formula & space group & method & result & measured \\
\hline
CaK$_{2}$RbI$_{5}$ & Immm & r2SCAN+rVV10 & energy above the convex hull 76 meV atom⁻¹; cohesion energy 3.04 eV atom⁻¹; ρ 3.33 g/cm³; energy of formation including the spin-orbit interaction -1.672 eV atom⁻¹ & - \\
SbSeBr & Pnma & r2SCAN+rVV10 & energy above the convex hull 0.0 meV atom⁻¹; cohesion energy 2.82 eV atom⁻¹; ρ 5.37 g/cm³; energy of formation including the spin-orbit interaction -0.484 eV atom⁻¹ & density = 5.57 g/cm³ (298 K, X-ray) \\
UCe$_{4}$S$_{5}$ & I4/m & r2SCAN & shortest U–S distance 2.85 Å; shortest Ce–S distance 2.87 Å & - \\
Ga$_{4}$ZrHf$_{2}$ & I4/mmm & r2SCAN & interband ε$_{2}$ at 0.5 eV 36; interband ε$_{2}$ at 0.75 eV 16; interband ε$_{2}$ at 1 eV 15; interband ε$_{2}$ at 1.25 eV 18; interband ε$_{2}$ at 1.5 eV 16; interband ε$_{2}$ at 2 eV 21 & - \\
C$_{18}$H$_{12}$AuS$_{12}$ & P$\bar{1}$ & r2SCAN+rVV10 & saturation magnetic polarisation J$_{s}$ 0.007 T; spin polarization at the Fermi level 25 % & - \\
ordered Zr$_{0.5}$Ti$_{2.5}$N$_{2}$ & C2/m & r2SCAN & mean Bader atomic volume of zirconium 10.7 Å^3; mean Bader atomic volume of titanium 12.2 Å^3; mean Bader atomic volume of nitrogen 11.8 Å^3 & - \\
GaFeKF$_{6}$ & C2/c & r2SCAN+U & 4p orbital population per Ga atom (occupied states) 0.5; occupied Ga 4p band center relative to the valence band maximum -6.45 eV; 2p orbital population per F atom (occupied states) 5.6; occupied F 2p band center relative to the valence band maximum -5.07 eV & - \\
AgCm$_{3}$SnS$_{7}$ & P6$_{3}$ & r2SCAN & occupied Sn 5s band center relative to the valence band maximum -8.43 eV; 5p orbital population per Sn atom (occupied states) 1.9; 3p orbital population per S atom (occupied states) 4.6; occupied S 3p band center relative to the valence band maximum -2.36 eV & - \\